Relaxed structures from a DFT study of an O vacancy near the interface of nitrided SiO2 on 4H-SiC(11-20)

They can include metastable forms and reference structures, such as a clean host or a free molecule. Learned potentials proposed many of the starting structures, and made any amorphous part.

A periodic cell (C68H4N12O59Si107, charge +1, net moment 1 μB), relaxed in r2SCAN:
250
Lattice="10.6618 0 0 0 10.0772 0 0.2082 1.0451 27.3764" pbc="T T T"
Si 2.627 0.203 0.616
C 2.71 2.163 0.572
Si 0.938 2.907 0.649
Si 8.006 0.436 0.722
Si 9.953 5.412 0.712
Si 6.192 7.855 0.709
C 6.296 9.726 0.695
Si 6.246 2.885 0.768
Si 4.583 5.326 0.792
Si 0.929 7.869 0.785
N 0.998 9.633 0.85
N 7.84 2.185 0.889
N 6.206 4.639 0.885
N 0.875 4.67 0.856
N 4.621 7.076 0.904
N 10.004 7.163 0.897
C 0.03 2.152 2.131
C 8.928 4.691 2.129
C 7.2 7.198 2.141
C 3.615 9.687 2.131
C 8.956 9.728 2.145
Si 0.069 0.264 2.175
Si 5.371 0.292 2.203
C 5.341 2.174 2.234
Si 3.578 2.773 2.212
Si 8.9 2.802 2.174
C 3.581 4.67 2.226
Si 1.819 5.298 2.212
Si 7.159 5.31 2.196
C 1.873 7.179 2.222
Si 3.643 7.782 2.215
Si 8.973 7.826 2.182
Si 2.716 0.241 3.717
Si 8.065 0.27 3.733
C 2.689 2.14 3.728
C 8.058 2.171 3.743
Si 0.913 2.774 3.726
C 0.932 4.666 3.748
Si 9.819 5.304 3.732
C 9.827 7.206 3.745
Si 6.295 7.821 3.732
C 0.935 9.708 3.738
C 6.283 9.713 3.724
Si 6.268 2.789 3.76
C 6.283 4.683 3.754
Si 4.493 5.297 3.769
C 4.516 7.197 3.765
Si 0.955 7.815 3.759
Si 0.059 0.256 5.283
Si 5.393 0.256 5.274
C 0.048 2.149 5.273
C 5.38 2.151 5.284
Si 3.599 2.768 5.279
Si 8.937 2.777 5.287
C 3.604 4.657 5.291
C 8.938 4.667 5.272
Si 1.827 5.29 5.287
Si 7.164 5.3 5.289
C 1.841 7.186 5.285
C 7.175 7.194 5.271
Si 3.62 7.814 5.294
Si 8.948 7.817 5.285
C 3.614 9.702 5.264
C 8.944 9.706 5.272
C 2.718 2.144 6.82
C 8.049 2.148 6.823
Si 0.942 2.769 6.816
Si 6.272 2.772 6.823
C 0.943 4.657 6.82
C 6.276 4.661 6.823
Si 4.499 5.288 6.827
Si 9.832 5.292 6.815
C 4.506 7.184 6.827
C 9.838 7.186 6.816
Si 0.952 7.808 6.821
Si 6.282 7.811 6.813
C 0.949 9.697 6.821
C 6.279 9.699 6.811
Si 2.724 10.328 6.816
Si 8.056 10.332 6.817
C 1.845 7.178 8.348
C 7.175 7.181 8.344
C 5.385 2.143 8.355
C 10.718 2.139 8.353
Si 3.609 2.765 8.364
Si 8.941 2.764 8.363
C 3.611 4.654 8.36
C 8.943 4.653 8.351
Si 1.836 5.284 8.355
Si 7.169 5.288 8.357
Si 3.62 7.805 8.365
Si 8.951 7.804 8.353
C 3.616 9.694 8.357
C 8.949 9.693 8.354
Si 0.063 10.323 8.365
Si 5.392 10.326 8.352
C 2.72 2.136 9.91
C 8.05 2.136 9.905
Si 0.94 2.755 9.896
Si 6.273 2.763 9.892
C 0.946 4.644 9.89
C 6.28 4.652 9.893
Si 4.506 5.282 9.893
Si 9.831 5.276 9.889
C 4.518 7.178 9.904
C 9.846 7.172 9.883
Si 0.964 7.795 9.885
Si 6.293 7.802 9.884
C 0.957 9.684 9.909
C 6.286 9.69 9.884
Si 2.733 10.316 9.907
Si 8.063 10.32 9.896
C 5.392 2.142 11.429
C 10.714 2.125 11.431
C 8.933 4.636 11.432
C 3.631 4.652 11.431
Si 1.847 5.264 11.418
Si 7.159 5.28 11.429
C 1.862 7.169 11.406
C 7.184 7.178 11.415
Si 8.973 7.796 11.419
C 8.95 9.688 11.437
Si 5.411 10.319 11.421
Si 8.93 2.742 11.453
Si 3.604 2.76 11.451
Si 3.642 7.794 11.45
C 3.626 9.69 11.454
Si 10.729 10.305 11.454
Si 9.862 5.275 12.931
C 9.901 7.163 12.948
C 2.682 2.131 13.034
C 8.03 2.114 13.034
Si 0.907 2.715 12.995
Si 6.26 2.754 12.988
C 0.946 4.617 12.963
C 6.275 4.647 13.011
Si 4.492 5.281 12.993
C 4.563 7.163 13.028
Si 1.008 7.778 12.958
Si 6.33 7.788 12.977
C 0.968 9.666 13.04
C 6.308 9.684 12.972
Si 2.724 10.322 12.999
Si 8.085 10.289 13.008
N 2.013 7.091 14.235
N 10.591 1.994 14.306
N 5.243 2.116 14.286
N 3.502 4.612 14.308
N 7.341 7.126 14.272
Si 1.888 5.355 14.401
Si 7.271 5.366 14.434
Si 8.955 7.804 14.43
N 9.033 9.571 14.353
Si 5.362 10.423 14.404
Si 9.008 2.752 14.517
Si 3.652 2.858 14.461
C 9.019 4.652 14.505
Si 3.588 7.798 14.497
C 3.657 9.665 14.491
Si 10.632 10.319 14.503
H 3.141 10.03 15.388
O 0.922 5.129 15.727
O 9.652 7.083 15.747
O 6.31 10.001 15.652
H 8.435 2.272 15.797
O 6.545 4.889 15.798
Si 9.979 5.47 15.872
O 4.128 7.261 15.946
O 3.114 2.527 15.988
O 0.575 9.86 15.971
O 4.235 4.651 17.083
Si 5.818 4.982 17.206
Si 6.338 9.844 17.232
O 9.474 4.963 17.344
Si 3.367 3.334 17.379
Si 4.61 7.455 17.47
Si 0.742 9.961 17.577
O 5.062 8.992 17.702
O 5.88 6.49 17.774
O 7.688 9.152 17.791
O 6.395 1.251 17.852
O 0.877 1.439 17.954
O 2.004 3.721 18.144
O 2.054 9.214 18.137
O 6.455 3.882 18.204
O 4.22 2.456 18.46
O 10.171 9.353 18.456
Si 8.751 10.158 18.524
O 3.461 7.14 18.579
Si 5.818 2.481 18.692
Si 9.821 4.807 18.891
Si 1.114 2.651 18.96
O 10.348 3.337 19.31
O 0.32 5.873 19.295
Si 2.716 8.358 19.334
O 8.531 5.094 19.887
O 3.825 9.206 20.14
O 8.283 10.482 20.064
O 6.272 2.271 20.221
O 1.877 2.191 20.301
O 1.6 7.841 20.418
Si 0.553 6.665 20.674
Si 7.152 1.133 20.962
O 9.694 7.019 21.236
Si 8.605 5.828 21.305
O 6.106 10.064 21.445
Si 4.515 9.706 21.504
Si 2.395 1.832 21.769
O 3.767 1.006 21.865
O 1.017 5.657 21.89
O 7.967 1.98 22.115
O 7.275 6.266 22.057
O 9.278 4.529 22.435
O 1.199 0.984 22.481
O 4.272 8.534 22.594
O 2.705 3.157 22.659
Si 8.144 3.247 23.072
O 6.763 4.06 23.234
Si 10.787 5.21 23.156
Si 6.68 5.676 23.485
O 5.211 6.287 23.736
Si 4.931 7.9 23.919
O 10.214 6.396 24.034
O 6.416 8.514 24.026
O 0.909 4.244 24.124
Si 1.089 10.785 24.074
Si 2.263 3.342 24.202
O 8.819 2.805 24.455
O 1.981 9.527 24.493
O 10.208 10.655 24.467
O 7.711 5.944 24.701
O 1.743 1.969 24.855
O 7.615 10.57 24.909
O 8.873 8.269 25.033
O 3.444 3.911 25.113
Si 8.977 1.329 25.167
Si 9.089 6.682 25.167
O 4.069 8.268 25.23
Si 7.434 8.986 25.169
Si 2.869 9.194 25.813
Si 3.993 4.059 26.637
O 9.533 6.138 26.605
O 6.897 8.482 26.594
O 3.392 10.526 26.627
O 9.155 1.36 26.754
O 5.556 3.534 26.801
H 0.418 3.648 26.776
O 1.874 8.396 26.799
O 4.088 5.683 26.857
H 5.954 1.041 27.187

A periodic cell (C68H4N12O59Si107, charge +2), relaxed in HSE06:
250
Lattice="10.6618 0 0 0 10.0772 0 0.2082 1.0451 27.3764" pbc="T T T"
Si 2.622 0.191 0.636
C 2.705 2.154 0.603
Si 0.936 2.903 0.678
Si 9.945 5.41 0.725
Si 6.181 7.846 0.724
C 6.289 9.716 0.717
Si 7.993 0.426 0.762
Si 6.242 2.878 0.794
Si 4.583 5.316 0.816
Si 0.926 7.864 0.807
N 7.834 2.175 0.913
N 6.204 4.63 0.906
N 0.865 4.666 0.869
N 4.617 7.065 0.925
N 10.003 7.157 0.915
N 0.995 9.626 0.871
C 8.926 4.687 2.141
C 7.201 7.193 2.148
C 3.613 9.68 2.146
Si 0.068 0.26 2.193
Si 5.367 0.286 2.222
C 0.027 2.148 2.151
Si 3.575 2.767 2.232
Si 8.898 2.797 2.191
C 3.577 4.663 2.242
Si 1.815 5.295 2.223
Si 7.157 5.305 2.211
C 1.874 7.174 2.236
Si 3.643 7.776 2.231
Si 8.974 7.821 2.198
C 8.956 9.723 2.17
C 5.338 2.168 2.255
Si 2.716 0.24 3.728
Si 8.066 0.27 3.748
C 2.688 2.138 3.744
Si 0.914 2.773 3.737
Si 9.821 5.304 3.738
Si 6.298 7.82 3.738
C 0.937 9.707 3.75
C 6.286 9.711 3.737
C 8.058 2.171 3.757
Si 6.27 2.789 3.772
C 0.932 4.665 3.757
C 6.284 4.682 3.766
Si 4.496 5.296 3.777
C 4.521 7.196 3.776
C 9.831 7.204 3.755
Si 0.957 7.815 3.767
Si 0.062 0.261 5.289
Si 5.397 0.26 5.281
C 0.05 2.153 5.282
C 5.383 2.154 5.294
Si 3.603 2.772 5.283
Si 8.941 2.782 5.293
C 3.608 4.661 5.298
C 8.942 4.671 5.277
Si 1.833 5.294 5.289
Si 7.17 5.305 5.293
C 1.849 7.19 5.29
C 7.182 7.198 5.274
Si 3.626 7.817 5.298
Si 8.954 7.821 5.289
C 3.619 9.706 5.27
C 8.949 9.709 5.282
Si 2.731 0.26 6.815
Si 8.062 0.264 6.818
C 2.723 2.152 6.823
C 8.054 2.156 6.828
Si 0.949 2.777 6.814
Si 6.279 2.781 6.823
C 0.951 4.665 6.822
C 6.284 4.67 6.827
Si 4.508 5.297 6.824
Si 9.842 5.301 6.811
C 4.517 7.192 6.829
C 9.848 7.194 6.817
Si 0.961 7.817 6.818
Si 6.291 7.819 6.81
C 0.958 9.705 6.823
C 6.287 9.707 6.816
C 8.954 4.666 8.349
Si 1.848 5.298 8.347
C 1.859 7.191 8.345
C 7.189 7.195 8.34
Si 8.963 7.818 8.345
Si 5.402 10.34 8.348
C 0.064 2.151 8.351
C 5.393 2.156 8.355
Si 3.619 2.779 8.354
Si 8.951 2.778 8.356
C 3.622 4.667 8.358
Si 7.182 5.302 8.35
Si 3.632 7.818 8.359
C 3.627 9.706 8.355
C 8.96 9.706 8.353
Si 0.073 10.337 8.357
C 2.731 2.152 9.899
C 8.06 2.154 9.898
Si 0.953 2.774 9.879
Si 6.287 2.782 9.879
C 0.96 4.662 9.883
C 6.294 4.67 9.89
Si 4.523 5.301 9.88
Si 9.846 5.295 9.875
C 4.535 7.196 9.898
C 9.863 7.189 9.875
Si 0.979 7.812 9.872
Si 6.308 7.82 9.87
C 0.971 9.701 9.901
C 6.3 9.708 9.883
Si 2.746 10.334 9.893
Si 8.075 10.339 9.884
C 10.725 2.147 11.414
C 5.406 2.167 11.418
Si 3.62 2.783 11.424
Si 8.944 2.766 11.432
C 3.65 4.675 11.42
C 8.948 4.66 11.421
Si 1.868 5.286 11.399
Si 7.176 5.306 11.416
C 1.885 7.19 11.394
C 7.203 7.203 11.402
Si 3.661 7.815 11.435
Si 8.991 7.819 11.399
C 3.645 9.71 11.442
C 8.965 9.71 11.427
Si 5.426 10.345 11.409
Si 10.744 10.327 11.432
C 0.967 4.642 12.945
Si 9.888 5.303 12.905
C 9.929 7.19 12.926
Si 1.034 7.801 12.934
C 8.044 2.144 13.018
C 2.694 2.153 12.996
Si 0.922 2.743 12.96
Si 6.278 2.787 12.962
C 6.295 4.68 13.014
Si 4.509 5.31 12.973
C 4.586 7.191 13.022
Si 6.352 7.819 12.953
C 0.988 9.691 13.018
C 6.327 9.716 12.975
Si 2.741 10.346 12.969
Si 8.104 10.32 12.985
N 2.036 7.116 14.221
N 7.373 7.177 14.245
N 10.607 2.028 14.276
N 5.255 2.154 14.262
N 3.517 4.64 14.287
N 9.05 9.605 14.337
Si 3.657 2.889 14.397
Si 1.906 5.38 14.378
Si 7.317 5.422 14.404
Si 8.989 7.836 14.391
Si 5.36 10.472 14.37
Si 9.033 2.792 14.477
C 9.051 4.688 14.484
Si 3.605 7.823 14.478
C 3.672 9.693 14.476
Si 10.645 10.358 14.453
H 3.144 10.072 15.358
O 0.947 5.162 15.716
O 9.671 7.125 15.723
O 6.288 10.138 15.698
H 8.47 2.32 15.768
O 6.671 5.056 15.839
Si 10.007 5.515 15.849
O 3.1 2.529 15.907
O 0.593 9.929 15.936
O 4.145 7.316 15.957
O 4.392 4.542 17.018
Si 5.908 5.018 17.211
Si 6.371 9.714 17.193
Si 3.561 3.209 17.29
O 9.515 5.041 17.342
Si 4.532 7.477 17.502
Si 0.651 10.164 17.515
O 5.055 9.023 17.744
O 7.669 8.957 17.828
O 1.399 1.445 17.892
O 5.769 6.486 17.883
O 6.977 1.105 17.988
O 4.595 2.171 18.07
O 6.632 3.87 18.135
O 9.812 10.395 18.122
O 2.394 3.678 18.296
O 1.429 9.028 18.352
O 3.308 7.268 18.531
Si 6.08 2.447 18.6
Si 8.344 10.199 18.616
Si 1.346 2.647 18.945
Si 9.913 4.737 18.852
O 10.508 3.247 19.051
O 0.396 5.769 19.353
Si 2.472 8.353 19.389
O 8.642 4.89 19.906
O 3.561 9.304 20.121
O 6.307 2.265 20.169
O 8.188 10.445 20.178
O 1.879 2.197 20.382
O 1.577 7.708 20.588
Si 0.542 6.516 20.767
Si 7.025 1.112 21.059
O 9.663 6.873 21.242
Si 8.602 5.659 21.316
O 5.938 10.047 21.361
Si 4.345 9.685 21.489
Si 2.337 1.839 21.866
O 3.694 0.99 21.969
O 0.961 5.496 21.967
O 7.242 6.114 21.999
O 7.819 1.924 22.214
O 1.124 0.996 22.534
O 9.22 4.423 22.499
O 4.201 8.47 22.533
O 2.648 3.159 22.743
Si 8.056 3.198 23.165
Si 10.726 5.123 23.249
O 6.684 4.015 23.303
Si 6.636 5.642 23.475
O 5.181 6.286 23.69
Si 4.877 7.89 23.886
O 10.152 6.354 24.046
O 6.349 8.533 23.999
Si 1.037 10.764 24.126
O 0.848 4.197 24.245
Si 2.219 3.318 24.296
O 8.766 2.763 24.517
O 1.937 9.508 24.512
O 10.157 10.626 24.502
O 7.665 5.934 24.681
O 1.706 1.932 24.913
O 7.566 10.55 24.935
O 8.802 8.248 25.009
Si 8.932 1.284 25.22
O 3.418 3.89 25.167
Si 9.034 6.671 25.182
O 4.022 8.261 25.193
Si 7.366 8.966 25.167
Si 2.843 9.185 25.826
O 9.497 6.152 26.618
O 6.843 8.47 26.591
O 3.374 10.51 26.64
Si 3.99 4.051 26.682
O 9.131 1.322 26.793
O 5.551 3.525 26.829
H 0.42 3.638 26.805
O 1.861 8.387 26.817
O 4.09 5.673 26.881
H 5.953 1.041 27.21

A periodic cell (C68H4N12O59Si107, charge +1, net moment 1 μB), relaxed in HSE06:
250
Lattice="10.6618 0 0 0 10.0772 0 0.2082 1.0451 27.3764" pbc="T T T"
Si 2.628 0.197 0.632
C 2.71 2.159 0.589
Si 8.004 0.44 0.733
Si 0.941 2.905 0.67
Si 9.957 5.41 0.731
Si 6.195 7.854 0.728
C 6.296 9.725 0.712
Si 6.242 2.882 0.789
Si 4.585 5.319 0.811
Si 0.936 7.866 0.803
N 7.834 2.184 0.913
N 6.205 4.633 0.906
N 0.875 4.666 0.877
N 4.628 7.069 0.922
N 10.012 7.158 0.918
N 1.001 9.628 0.869
C 0.028 2.148 2.146
C 8.928 4.689 2.143
C 3.617 9.682 2.144
Si 0.071 0.26 2.189
Si 5.372 0.289 2.217
Si 3.576 2.768 2.224
Si 8.899 2.799 2.19
C 3.581 4.665 2.241
Si 1.82 5.295 2.228
Si 7.159 5.306 2.212
C 1.879 7.175 2.237
C 7.205 7.194 2.154
Si 3.649 7.777 2.229
Si 8.978 7.822 2.196
C 8.958 9.726 2.151
C 5.338 2.17 2.251
Si 2.716 0.237 3.726
Si 8.066 0.267 3.74
C 2.687 2.136 3.738
Si 0.912 2.77 3.736
Si 9.819 5.302 3.742
Si 6.299 7.817 3.741
C 0.936 9.705 3.748
C 6.285 9.709 3.734
C 8.057 2.168 3.755
Si 6.267 2.786 3.771
C 0.931 4.663 3.76
C 6.283 4.679 3.766
Si 4.495 5.293 3.779
C 4.52 7.193 3.776
C 9.831 7.203 3.756
Si 0.957 7.812 3.769
Si 0.059 0.254 5.291
Si 5.394 0.253 5.28
C 0.046 2.147 5.28
C 5.378 2.148 5.291
Si 3.598 2.765 5.284
Si 8.936 2.775 5.295
C 3.604 4.654 5.298
C 8.938 4.665 5.279
Si 1.828 5.287 5.295
Si 7.165 5.298 5.297
C 1.845 7.184 5.293
C 7.178 7.191 5.277
Si 3.622 7.811 5.3
Si 8.95 7.815 5.293
C 3.615 9.7 5.27
C 8.945 9.703 5.277
C 2.716 2.142 6.822
C 8.047 2.146 6.827
Si 0.941 2.767 6.819
Si 6.271 2.771 6.826
C 0.943 4.655 6.825
C 6.276 4.659 6.827
Si 4.5 5.287 6.83
Si 9.833 5.29 6.819
C 4.509 7.182 6.83
C 9.84 7.184 6.82
Si 0.954 7.807 6.824
Si 6.283 7.809 6.815
C 0.95 9.695 6.825
C 6.28 9.697 6.814
Si 2.724 10.326 6.818
Si 8.055 10.33 6.819
C 1.847 7.177 8.349
C 7.177 7.18 8.343
C 5.383 2.142 8.354
C 10.716 2.138 8.354
Si 3.608 2.764 8.363
Si 8.94 2.763 8.364
C 3.611 4.653 8.36
C 8.943 4.652 8.353
Si 1.836 5.283 8.357
Si 7.17 5.287 8.358
Si 3.621 7.804 8.365
Si 8.952 7.803 8.353
C 3.616 9.693 8.356
C 8.949 9.692 8.353
Si 5.392 10.326 8.35
Si 10.724 10.322 8.367
C 2.717 2.135 9.905
C 8.047 2.136 9.901
Si 0.939 2.755 9.892
Si 6.272 2.763 9.886
C 0.945 4.643 9.888
C 6.279 4.652 9.891
Si 4.507 5.282 9.89
Si 9.831 5.276 9.889
C 4.52 7.178 9.9
C 9.849 7.171 9.88
Si 0.964 7.795 9.882
Si 6.294 7.802 9.878
C 0.956 9.684 9.91
C 6.286 9.69 9.878
Si 2.732 10.316 9.902
Si 8.062 10.32 9.892
C 5.389 2.143 11.418
C 10.711 2.125 11.424
Si 8.927 2.742 11.447
Si 3.602 2.761 11.443
C 8.931 4.637 11.43
C 3.629 4.653 11.424
Si 1.845 5.264 11.413
Si 7.158 5.282 11.425
C 1.864 7.17 11.399
C 7.188 7.179 11.404
Si 3.643 7.795 11.443
Si 8.974 7.796 11.412
C 3.625 9.691 11.445
C 8.951 9.688 11.429
Si 5.409 10.32 11.411
Si 10.728 10.305 11.455
Si 9.858 5.277 12.929
C 9.905 7.163 12.938
Si 1.011 7.78 12.949
C 2.677 2.134 13.018
C 8.027 2.116 13.023
Si 0.902 2.714 12.984
Si 6.258 2.756 12.972
C 0.942 4.617 12.955
C 6.273 4.65 13.005
Si 4.49 5.282 12.982
C 4.566 7.165 13.015
Si 6.333 7.791 12.961
C 0.967 9.669 13.044
C 6.309 9.686 12.954
Si 2.723 10.326 12.986
Si 8.085 10.29 12.995
N 2.022 7.093 14.218
N 7.344 7.13 14.25
N 10.585 1.995 14.291
N 5.238 2.12 14.261
N 3.499 4.612 14.293
N 9.03 9.57 14.333
Si 3.651 2.859 14.439
Si 1.89 5.359 14.384
Si 7.263 5.376 14.431
Si 8.954 7.805 14.411
Si 5.364 10.431 14.382
Si 9.006 2.754 14.504
C 9.012 4.655 14.508
Si 3.592 7.808 14.476
C 3.659 9.674 14.472
Si 10.62 10.323 14.508
H 3.144 10.036 15.37
O 6.324 10.029 15.622
O 0.924 5.143 15.709
O 9.646 7.089 15.731
H 8.436 2.27 15.781
O 6.514 4.946 15.798
Si 9.986 5.482 15.866
O 4.14 7.304 15.931
O 3.122 2.517 15.962
O 0.516 9.89 16.005
O 4.204 4.647 17.089
Si 5.777 5.019 17.204
Si 6.382 9.896 17.201
Si 3.377 3.298 17.364
O 9.523 5.002 17.361
Si 4.601 7.533 17.454
Si 0.623 9.976 17.618
O 5.085 9.062 17.678
O 7.689 9.113 17.708
O 6.501 1.298 17.8
O 5.825 6.521 17.788
O 0.595 1.445 18.037
O 1.998 3.615 18.126
O 6.445 3.928 18.191
O 1.994 9.355 18.209
O 4.269 2.421 18.405
O 3.413 7.249 18.525
O 10.119 9.235 18.458
Si 5.865 2.493 18.643
Si 9.859 4.88 18.913
Si 1.06 2.632 18.99
Si 8.613 9.181 19.034
O 0.353 5.948 19.317
Si 2.7 8.445 19.336
O 10.376 3.433 19.393
O 8.561 5.189 19.888
O 8.266 10.482 19.987
O 3.85 9.24 20.137
O 6.292 2.275 20.177
O 1.867 2.145 20.298
O 1.631 7.891 20.452
Si 0.606 6.699 20.713
Si 7.17 1.145 20.918
Si 8.643 5.875 21.325
O 9.757 7.042 21.307
O 6.12 10.094 21.437
Si 4.533 9.726 21.506
Si 2.39 1.822 21.773
O 3.768 1.009 21.884
O 1.065 5.679 21.916
O 8.002 2.007 22.051
O 7.315 6.308 22.076
O 9.306 4.552 22.428
O 1.201 0.974 22.493
O 4.302 8.546 22.587
O 2.697 3.152 22.655
Si 8.166 3.258 23.032
O 6.792 4.08 23.194
Si 10.811 5.227 23.164
Si 6.704 5.69 23.483
O 5.231 6.296 23.727
Si 4.937 7.905 23.919
O 6.418 8.515 24.048
O 0.924 4.251 24.125
O 10.229 6.393 24.059
Si 1.088 10.787 24.085
Si 2.272 3.343 24.203
O 8.811 2.794 24.42
O 1.968 9.528 24.515
O 10.209 10.665 24.482
O 7.724 5.936 24.71
O 1.747 1.973 24.852
O 7.619 10.564 24.912
O 8.872 8.261 25.048
O 3.448 3.903 25.126
Si 8.969 1.337 25.164
Si 9.096 6.677 25.183
O 4.058 8.272 25.219
Si 7.438 8.984 25.186
Si 2.866 9.193 25.824
O 9.538 6.142 26.623
O 6.903 8.493 26.612
O 3.386 10.523 26.641
Si 3.994 4.055 26.653
O 9.134 1.388 26.751
O 5.554 3.531 26.823
H 0.424 3.651 26.796
O 1.879 8.396 26.817
O 4.091 5.675 26.877
H 5.953 11.114 27.205

A periodic cell (C68H4N12O59Si107), relaxed in HSE06:
250
Lattice="10.6618 0 0 0 10.0772 0 0.2082 1.0451 27.3764" pbc="T T T"
Si 2.626 0.173 0.613
C 2.715 2.135 0.579
Si 8.004 0.417 0.737
Si 0.94 2.887 0.653
Si 9.934 5.397 0.673
Si 6.194 7.822 0.724
C 6.296 9.696 0.719
Si 6.254 2.858 0.806
Si 4.583 5.288 0.795
Si 0.931 7.847 0.787
N 7.837 2.161 0.937
N 0.858 4.649 0.858
N 6.202 4.608 0.916
N 4.625 7.038 0.923
N 10.007 7.142 0.912
N 1 9.608 0.868
C 0.034 2.131 2.145
C 8.927 4.673 2.125
C 3.614 9.66 2.138
Si 0.071 0.242 2.184
Si 5.37 0.266 2.216
Si 3.573 2.746 2.215
Si 8.904 2.782 2.191
C 3.572 4.643 2.23
Si 1.807 5.275 2.208
Si 7.158 5.287 2.21
C 1.872 7.155 2.229
C 7.203 7.174 2.161
Si 3.644 7.752 2.218
Si 8.977 7.802 2.19
C 8.958 9.705 2.16
C 5.336 2.147 2.264
Si 2.716 0.218 3.719
Si 8.066 0.25 3.74
C 2.687 2.117 3.737
Si 0.913 2.752 3.731
Si 9.818 5.285 3.726
Si 6.297 7.798 3.739
C 0.935 9.687 3.749
C 6.284 9.691 3.738
C 8.059 2.152 3.762
Si 6.267 2.767 3.775
C 0.929 4.645 3.752
C 6.28 4.661 3.768
Si 4.489 5.274 3.768
C 4.517 7.175 3.773
C 9.829 7.185 3.754
Si 0.955 7.794 3.76
Si 0.059 0.238 5.29
Si 5.393 0.237 5.281
C 0.047 2.131 5.282
C 5.378 2.132 5.298
Si 3.597 2.748 5.281
Si 8.937 2.76 5.296
C 3.602 4.638 5.294
C 8.937 4.65 5.274
Si 1.825 5.271 5.286
Si 7.163 5.282 5.295
C 1.842 7.168 5.29
C 7.176 7.175 5.279
Si 3.62 7.794 5.295
Si 8.95 7.798 5.288
C 3.614 9.684 5.27
C 8.944 9.687 5.28
C 2.716 2.128 6.825
C 8.048 2.133 6.832
Si 0.941 2.752 6.82
Si 6.271 2.756 6.829
C 0.942 4.641 6.823
C 6.275 4.646 6.83
Si 4.498 5.272 6.827
Si 9.832 5.276 6.815
C 4.507 7.168 6.829
C 9.839 7.17 6.819
Si 0.953 7.792 6.821
Si 6.282 7.795 6.815
C 0.949 9.681 6.83
C 6.279 9.683 6.818
Si 2.724 10.312 6.819
Si 8.056 10.316 6.821
C 1.845 7.166 8.348
C 7.177 7.169 8.344
C 5.383 2.13 8.36
C 10.716 2.126 8.358
Si 3.608 2.752 8.366
Si 8.94 2.751 8.367
C 3.61 4.641 8.36
C 8.942 4.64 8.354
Si 1.834 5.271 8.355
Si 7.168 5.275 8.359
Si 3.62 7.792 8.363
Si 8.952 7.791 8.351
C 3.615 9.682 8.36
C 8.949 9.681 8.357
Si 0.063 10.31 8.373
Si 5.392 10.314 8.355
C 2.719 2.125 9.911
C 8.049 2.127 9.907
Si 0.939 2.744 9.898
Si 6.272 2.753 9.892
C 0.944 4.634 9.888
C 6.279 4.642 9.895
Si 4.505 5.272 9.891
Si 9.831 5.266 9.891
C 4.519 7.168 9.896
C 9.848 7.162 9.877
Si 0.964 7.786 9.882
Si 6.294 7.792 9.879
C 0.956 9.675 9.921
C 6.286 9.681 9.885
Si 2.732 10.306 9.909
Si 8.064 10.311 9.896
C 5.39 2.136 11.425
C 10.714 2.117 11.433
C 3.627 4.644 11.425
C 8.931 4.63 11.434
Si 1.842 5.257 11.415
Si 7.159 5.273 11.432
C 1.862 7.164 11.398
C 7.189 7.171 11.404
Si 3.643 7.786 11.44
Si 8.975 7.789 11.409
C 8.953 9.681 11.433
Si 5.41 10.313 11.422
Si 8.929 2.735 11.455
Si 3.602 2.752 11.452
C 3.625 9.683 11.454
Si 10.731 10.298 11.475
Si 9.853 5.273 12.938
C 9.904 7.16 12.929
C 2.682 2.127 13.03
C 8.032 2.116 13.031
Si 0.904 2.707 12.997
Si 6.261 2.75 12.981
C 0.94 4.61 12.956
C 6.276 4.644 13.014
Si 4.492 5.271 12.984
C 4.57 7.155 13
Si 1.008 7.778 12.951
Si 6.335 7.785 12.961
C 6.314 9.681 12.961
Si 2.729 10.319 13.005
Si 8.089 10.289 13
C 0.968 9.667 13.082
N 2.026 7.085 14.203
N 10.585 1.998 14.307
N 5.249 2.109 14.269
N 3.504 4.6 14.292
N 7.346 7.13 14.25
N 9.028 9.57 14.333
Si 1.899 5.353 14.38
Si 8.955 7.811 14.4
Si 5.389 10.42 14.409
Si 3.66 2.847 14.459
Si 9.007 2.762 14.52
C 9.007 4.666 14.529
Si 7.25 5.379 14.457
Si 3.596 7.796 14.457
C 3.677 9.663 14.484
Si 10.609 10.328 14.567
H 3.16 10.011 15.387
O 6.38 10.033 15.635
O 0.936 5.148 15.696
O 9.676 7.119 15.703
H 8.429 2.269 15.788
O 6.455 4.981 15.808
Si 10.005 5.512 15.874
O 4.141 7.243 15.883
O 3.144 2.487 15.975
O 0.416 9.944 16.108
O 4.132 4.632 17.115
Si 5.705 5.03 17.219
Si 6.334 9.899 17.228
Si 3.322 3.267 17.401
O 9.576 5.107 17.372
Si 4.532 7.554 17.413
O 4.971 9.101 17.552
Si 0.444 9.998 17.748
O 6.437 1.312 17.797
O 5.733 6.536 17.808
O 7.521 9.043 17.88
O 1.882 3.515 18.058
O 0.267 1.459 18.194
O 6.4 3.944 18.187
O 1.869 9.49 18.332
O 3.302 7.343 18.431
O 4.232 2.445 18.471
O 9.967 9.133 18.516
Si 5.842 2.51 18.676
Si 0.864 2.701 19.018
Si 9.871 5.136 18.952
Si 8.478 9.073 19.191
O 0.458 6.104 19.326
Si 2.708 8.539 19.342
O 10.273 3.641 19.423
O 8.593 5.738 19.756
O 3.96 9.292 20.039
O 8.222 10.428 20.076
O 6.337 2.308 20.182
O 1.71 2.24 20.308
O 1.802 7.949 20.544
Si 8.449 7.132 20.622
Si 0.671 6.832 20.761
Si 7.188 1.199 20.994
O 9.927 7.484 21.236
Si 4.507 9.816 21.462
O 6.084 10.195 21.507
O 3.676 1.076 21.752
Si 2.292 1.88 21.75
O 1.035 5.748 21.907
O 7.439 6.824 21.872
O 8.034 2.021 22.108
O 1.147 1.005 22.493
O 2.642 3.186 22.643
O 4.24 8.658 22.55
O 9.711 4.146 22.676
O 7.056 4.362 22.794
Si 8.313 3.352 23.006
Si 6.875 5.942 23.143
Si 0.197 5.2 23.181
O 5.326 6.393 23.452
Si 4.913 7.938 23.823
O 10.223 6.427 23.991
O 6.353 8.598 24.074
Si 0.982 10.892 24.088
Si 2.316 3.42 24.209
O 1.228 4.592 24.256
O 10.086 10.818 24.429
O 8.486 2.851 24.547
O 7.716 6.091 24.534
O 1.842 9.625 24.56
O 1.629 2.099 24.831
O 8.873 8.327 25.044
O 7.52 10.572 25.031
O 3.604 3.751 25.107
Si 9.101 6.729 25.089
O 3.962 8.241 25.113
Si 8.836 1.409 25.186
Si 7.409 8.982 25.206
Si 2.816 9.19 25.772
Si 4.04 3.999 26.638
O 9.502 6.175 26.564
O 6.902 8.426 26.629
O 3.373 10.498 26.623
O 9.133 1.383 26.769
H 0.407 3.62 26.795
O 1.878 8.376 26.807
O 5.588 3.478 26.855
O 4.11 5.624 26.863
H 5.962 11.087 27.207
